DFT results

r2SCAN predicts that CdTiTeO$_{6}$ in P$\bar{3}$1c has a mean electron effective mass of 0.77 electron masses.

HSE06+D3 gives NbCl$_{5}$ in P6$_{3}$/mmc (remark: doubtful) a mean electron effective mass of 4.23 electron masses.

MS2 predicts that Pb2MgZnS4 in Pm has a mean electron effective mass of 0.63 electron masses.

LDA gives Au$_{2}$GeSe$_{3}$ in Cmc2$_{1}$ a mean electron effective mass of 0.42 electron masses.